When dissolved Rh in Ni3Si [Pm-3m] (rich limits set by the pure elements or spontaneous vacancies, ignoring other compounds) is calculated with PBEsol on r2SCAN geometries (remark: the same calculation in r2SCAN missed its lab check; this route is in doubt), the equilibrium activation energy of diffusion by Ni vacancies, from its most stable site (Ni-rich) is 2.83 eV and the equilibrium activation energy of diffusion by Ni vacancies, from its most stable site (Si-rich) is 2.12 eV.

When an O atom (bonded to 1 In and 3 Zn; 3.13 Å from the defect) at an O vacancy (charge 0; the missing O was bonded to 2 In and 2 Zn; nearest metals In at 1.7 Å, Zn at 1.9 Å, Zn at 2.1 Å, In at 2.9 Å and Zn at 3.2 Å) in amorphous In-Zn oxide (In:Zn = 1:5) is calculated with HSE06 on r2SCAN geometries (remark: such values missed their lab check; a learned potential made the glass; it may ionize in a larger cell), the quadrupole coupling C_Q of ¹⁷O is 1.98 MHz.

We ran r2SCAN+rVV10 on initially bare Si(100), with buckled dimers (p(2×2)), after adsorbing 13.5 I per nm² (1.18 nm² cell) (remark: a rebuilt layer, which a real surface needn't reach) and found that its number of broken back bonds in the cell is 9.

We ran HSE06 ΔSCF on an O atom (bonded to 4 Hf at 2.02 to 2.80 Å; 6.0 Å from the defect's centre; 5.5 Å into the amorphous HfO2 from the interface) at an O vacancy (charge -2; 0.5 Å into the amorphous HfO2 from the interface) in a stack of bilayer of a-HfO2 on top of a-Al2O3 (remark: atoms' shifts narrowly missed their lab check; one small model of the interface; includes a wider rearrangement of the stack) and found that its core-level O 1s binding-energy shift (relative to the mean line inside the amorphous HfO2 without the defect) is -1.03 eV.

When a Cl atom (bonded to 3 Ir of the surface) of the adsorbed product of the step WCl5 → WCl4* + Cl* on clean Ir(111) (coverage 0.98 per nm²) is calculated with r2SCAN ΔSCF on r2SCAN+rVV10 geometries (remark: not checked against measurements; the product may have lower forms), the core-level Cl 2p3/2 binding-energy shift (relative to Cl bonded to H in gaseous HCl, after adding the adsorbate-free surface's work function) is -3.20 eV, the initial-state part of the Cl 2p3/2 shift (relative to Cl bonded to H in gaseous HCl, after adding the adsorbate-free surface's work function) is 1.64 eV and the final-state (screening) part of the Cl 2p3/2 shift (relative to Cl bonded to H in gaseous HCl, after adding the adsorbate-free surface's work function) is -4.84 eV.

We ran rev-vdW-DF2 on the band of the symmetric C-H stretch of CH3 bonded to C (one mode per cell) at the reacting site after the step ZnEt2 → ZnEt* + Et* on O/Ru(0001) at θ = 1/4 ML, hcp hollow sites, (2×2) (1.0 nm² cell) (remark: not checked against measurements; the product may have lower forms) and found that its infrared intensity (per cell, field normal to the surface) is 9.5 km/mol.

When antipolar orthorhombic (Pbca) HfO2 with Y on 6.25% of the cation sites, Gd on 6.25% of the cation sites and compensating vacancies on 3.12% of the O sites (stress-free, one quasi-random Hf28Y2Gd2O62 cell) is calculated with r2SCAN+rVV10, the mean Bader charge of Y is 2.25 e, the mean Bader charge of Hf is 2.72 e, the mean Bader charge of Gd is 2.22 e and the mean Bader charge of O is -1.37 e.

We ran DD-PBE0 on HSE06 geometries on Ni on Mg's site in MgO [Fm-3m] (charge +1, spin 1/2, about D4h symmetry, nucleus: Mg with 6 O at 2.08 to 2.11 Å, 4.23 Å from the atom with the most spin, mean of 2 alike) and found that its quadrupole coupling eQVzz/h of ²⁵Mg is 0.17 MHz and its net spin on the atom (in its Voronoi cell) is 0.005 electrons.

We ran HSE06 on r2SCAN geometries on an O atom (bonded to 1 In and 3 Zn at 1.96 to 2.18 Å) in In-Ga-Zn oxide (amorphous, 1:1:4 metal atomic ratio) (defect-free, quenched sample 5) (remark: such values missed their lab check; a learned potential made the glass) and found that its quadrupole coupling C_Q of ¹⁷O is -1.52 MHz.

When the reaction N2* → 2 N* on Si-terminated Mo5Si3(110) is calculated with rev-vdW-DF2, the N-N distance in the transition state (breaking bond) is 1.69 Å, the magnitude of the transition state's imaginary frequency (rigid slab) is 531 cm-1, the net Bader charge on the adsorbate in the transition state is -1.96 e and the zero-point correction to the forward barrier is -0.09 eV.

When molybdenum diffusion by exchange with a vacancy in AlRh [Pm-3m] (on Al's site, paired with a vacancy of Al) is calculated with DFT-r2SCAN (remark: not checked against measurements; activation energies built on it missed their lab check), the migration barrier (in all three dimensions) is 3.12 eV and the top of the highest hop in which the guest moves (above the lowest guest-vacancy pair) is 3.12 eV.

We ran DFT-PBEsol on diffusion of the pair of substitutional Sn and a vacancy on Cu sites along the (211) twin boundary in θ-CuAl2 (remark: not checked against measurements; the defect's lowest form includes an antisite, and might come apart; a path might leave an antisite behind; a lower path may exist) and found that its migration barrier (along [01-1]) is 1.65 eV, its migration barrier (in the plane, perpendicular to [01-1]) is 1.65 eV, its migration barrier in the easiest direction minus the bulk's is 0.20 eV and its migration barrier in the easiest direction minus the bulk's, plus the segregation energy is -0.41 eV.

When a bilayer of PtSSe (S-Pt-Se from the bottom) on GaS in AbbA BaC stacking (sites lettered from the bottom, anions in capitals, strained to a common lattice) is calculated with optB86b-vdW (remark: not checked against measurements; sensitive to the choice of valence shells), the interlayer spacing between the facing atomic planes is 3.043 Å.

When an In atom (bonded to 6 O; 3.99 Å from the defect) at an O vacancy holding one H (charge -1; as H on metal; the missing O was bonded to 2 In, 1 Ga and 1 Zn; nearest metals Zn at 1.8 Å, Ga at 2.0 Å, In at 2.2 Å, In at 2.6 Å and In at 3.3 Å) in In-Ga-Zn oxide (amorphous, 3:2:1 metal atomic ratio) is calculated with DFT-r2SCAN (remark: not checked against measurements; a learned potential made the glass; it may ionize in a larger cell; metals trap two of the electrons, and in HSE06 such forms are almost never as stable as charge +1; includes a lasting rearrangement of the glass; without the cell's charged background, about 0.2 eV higher per unit of positive charge; with the core hole its sign may differ), the initial-state In 1s binding-energy shift (relative to its element's mean in the defect-free film) is 0.17 eV and the initial-state In 1s binding-energy shift (relative to the same atom without the defect) is -0.01 eV.

We ran r2SCAN + one-dimensional multiphonon theory with HSE06 coupling on the N_{O}-Vac_{Zn} complex in GaInO4Zn [P2/m] (with its cations ordered, on the O site with 2 Ga + 2 Zn neighbours at a mean 1.99 Å, net spin 1 μB at charge +2 and 2 μB at charge +1, in a metastable form at charge +2) (remark: the same atoms are lower as another defect; such values missed their lab check badly, and real capture can be far faster) and found that its direct multiphonon capture cross-section at 300 K (hole capture at charge +1) is 9.6e-21 cm².

We ran DFT-PBEsol on the band of the symmetric C-H stretch of CH2 bonded to two C (mixed with the C-H stretch of CH bonded to two C and Ir; the higher in wavenumber of 2 such; 2 modes per cell) at the reacting site after the step O-H* + Ir(EtCp)(cod) → O-Ir(cod)* + EtCpH (cod = 1,5-cyclooctadiene) on hydroxylated (101) face of α-cristobalite SiO2 with 4.9 OH nm⁻² present as single silanols (1.6 nm² cell) (remark: another conformer than in r2SCAN+rVV10; the product may have lower forms) and found that its mean length of the stretching bonds is 1.104 Å.

When the recoil ejection of Al from the surface of fluorinated α-Al2O3(0001) with 5.1 singly coordinated and 5.1 bridging F per nm² (kick along the outward normal to the Al atom, which has 5 Al-O and 1 Al-F bonds to the surface and lies 3.24 Å below the highest atom, 1.37 nm² cell at 0 K, one trajectory after a recoil of 24.94 eV) is calculated with r2SCAN molecular dynamics, the gain in potential energy (at 4.1 fs) is 2.35 eV, the gain in potential energy (at 8.49 fs) is 4.60 eV, the gain in potential energy (at 12.35 fs) is 5.35 eV, the gain in potential energy (at 17.22 fs) is 6.75 eV, the gain in potential energy (at 21.62 fs) is 8.50 eV and the gain in potential energy (at 27.46 fs) is 10.68 eV.

When Al_ad on free-standing ML SnO is calculated with r2SCAN+rVV10 (remark: the same atoms are lower as another defect; depends on the cell's size; not checked against measurements), the formation energy when neutral (from fcc Al) is 1.35 eV.

We ran DFT (LDA) on wz-AlN:Mg,Si with 8.33% Mg and 8.33% Si as percentages of all cation sites ((0001) film at -3% biaxial strain, one quasi-random Al40Mg4Si4N48 cell, lowest unconstrained path found for polarization reversal in 48 formula units) (remark: not checked against measurements) and found that its switching barrier is 95.1 meV per formula unit.

When an O atom (bonded to 1 In and 3 Zn; 3.13 Å from the defect) at an O vacancy with one H 4.2 Å away (charge -1; as H on metal; the missing O was bonded to 2 In and 2 Zn; the metals nearest to the vacant site are In at 1.6 Å, Zn at 2.0 Å, Zn at 2.5 Å, In at 3.1 Å and Zn at 3.3 Å) in amorphous In-Zn oxide (In:Zn = 1:2) is calculated with LAK on r2SCAN geometries (remark: such values missed their lab check; a learned potential made the glass; it may ionize in a larger cell; metals trap two of the electrons, and in HSE06 such forms are almost never as stable as charge +1), the quadrupole coupling C_Q of ¹⁷O is -2.39 MHz.

When TiSi2(C54)(001), rearranged from the bare surface, at 15.3 adsorbed O per nm² (1.57 nm² cell) is calculated with r2SCAN+rVV10 (remark: a rebuilt layer, which a real surface needn't reach; from a provisional projection), the mean ICOHP of the intact back bonds to Ti before the modification (surface Si bonded to 4 O of the added atoms) is -1.97 eV and the mean ICOHP of the intact back bonds to Ti after the modification (surface Si bonded to 4 O of the added atoms) is -0.31 eV.

We ran harmonic transition-state theory on rev-vdW-DF2 on the reaction Ti(CH3)CpCl2* → TiCpCl2* + CH3* on Al-terminated Al3Ti(110) (remark: this method missed its lab check on barriers) and found that its log10 of the forward rate constant in s⁻¹ (200 °C) is 6.9, its log10 of the forward rate constant in s⁻¹ (300 °C) is 8.2 and its log10 of the backward rate constant in s⁻¹ (300 °C, per site at unit coverages) is 1.6.

We ran B3LYP-D4/C-PCM on the aqueous cleavage of the Ge-O bond of Ge(GeH3)3-OGeH3 (a cluster model of germanium's native oxide) by H2O2 (keeping its O-O bond) (3 further explicit waters, etchant at 1 mol/L, direct path with no adduct) (remark: this method missed its lab check; rough, as its top isn't a saddle) and found that its Gibbs energy rise at 25 °C (between the two points that set ωB97M-V's barrier) is 96.1 kJ/mol.

We ran r2SCAN ΔSCF on HSE06 geometries on a C atom (bonded to 3 Si at 1.83 to 1.85 Å and 1 Al at 1.91 Å; bonded to the added Al; 4.0 Å into the 4H-SiC from the interface at the Si face (0001) of 4H-SiC) at Al on Si's site with added H (charge 0; 1.5 Å into the 4H-SiC from the interface at the Si face (0001) of 4H-SiC) in a stack of nitrided SiO2 on the polar faces of 4H-SiC (remark: atoms' shifts narrowly missed their lab check; one small model of the interface) and found that its core-level C 1s binding-energy shift (relative to the mean line inside the 4H-SiC without the defect) is -0.72 eV.

We ran HISS on an interstitial O atom close to the interface between SiO2 and Si(001) (model no. 2) (1.5 Å into the Si from interface 1, bonded to 2 Si at charge 0) (remark: one site in one model; shallow levels aren't counted) and found that its stable charge across the gap of Si is 0.00 e.

When orthorhombic antipolar ZrO2 (space group No. 61, Pbca) containing lanthanum on 6.25% of its cation sites and charge-balancing oxygen vacancies on 1.56% of its O sites (clamped to the polar phase's (001) plane at +2% biaxial strain, in its own lowest orientation, one quasi-random Zr30La2O63 cell) is calculated with r2SCAN+rVV10 (remark: not checked against measurements), the shortest edge of the pseudocubic cell is 4.985 Å, the middle edge of the pseudocubic cell is 5.188 Å and the longest edge of the pseudocubic cell is 5.406 Å.

When Si_{O} in cubic O3Sc2 [Ia-3] is calculated with DFT-r2SCAN, the unpaired electrons (charge +6) is 0.0, the unpaired electrons (charge +4) is 0.0, the unpaired electrons (charge +3) is 1, the unpaired electrons (charge 0) is 0.0, the unpaired electrons (charge -1) is 1 and the unpaired electrons (charge -2) is 0.0.

We ran RPBE//r2SCAN+rVV10 on the reaction CCTBA → CO* + C11H10Co2O5* (dissociative adsorption) on clean W(110) (1.13 nm² cell) (remark: not checked against measurements) and found that its reaction energy (from the separated reactants to the product) is -2.08 eV and its reaction energy (from the separated reactants to the product, at the best site found) is -4.17 eV.

We ran DFT-r2SCAN on an O atom (bonded to 3 In and 1 Zn; 3.63 Å from the defect) at an O vacancy (charge 0; the missing O was bonded to 2 In and 2 Zn; nearest metals In at 1.6 Å, Zn at 1.9 Å, In at 2.2 Å, Zn at 2.7 Å and In at 3.8 Å) in amorphous In-Zn-O with In:Zn = 5:1 (remark: such values missed their lab check; a learned potential made the glass; it may ionize in a larger cell) and found that its quadrupole coupling C_Q of ¹⁷O is 1.49 MHz and its field-gradient asymmetry η is 0.63.

When the C_{O}-Hf_{Zr} complex in monoclinic O2Zr (charge +1, spin 1/2, on the O site with 3 Zr at a mean 2.09 Å, about C1 symmetry, nucleus: Zr with 7 O at 2.07 to 2.25 Å, 3.06 Å from the atom with the most spin) is calculated with DFT-HSE06 (remark: the isotropic part lacks core polarization), the axial ⁹¹Zr hyperfine coupling b (A∥ = a + 2b) is -1.07 MHz.

We ran HSE06 ΔSCF on r2SCAN+rVV10 geometries on a C atom (in CH3In; bonded to 3 H and In) of the adsorbed product of the step O-H* + O-InMe2* → (O)2InMe* + CH4 (earlier: InMe3 binds at O-H and loses Me as CH4) on (0001) face of wurtzite-structure ZnO after hydroxylation, carrying 5.6 OH bridges per nm² (coverage 0.92 per nm²) (remark: not checked against measurements; the slab has an unscreened polarization field; the product may have lower forms) and found that its core-level C 1s binding-energy shift (relative to C bonded to 3 H and In in gaseous InMe3) is -1.61 eV.

We ran PBE0-D3(BJ) on r2SCAN+rVV10 geometries on the reaction Sn-O + H2 → Sn-H + H-O of one molecule with one Sn-O bond in amorphous ZnSnO3 (at one 1.96 Å bond picked for a low product, with the attacked Sn bonded to 5 O, and the leaving O to 1 Sn and 2 Zn at angles of 110° and 112° to the bond) (remark: the same calculation in r2SCAN+rVV10 missed its lab check on reaction energies; a learned potential made the glass; other bonds change too; the search is unsure in glasses with a metal; reducing the cations instead may be far more favourable; the attacked bond doesn't fully break) and found that its reaction energy (from the free gas and the empty glass, negative if favourable) is 0.03 eV.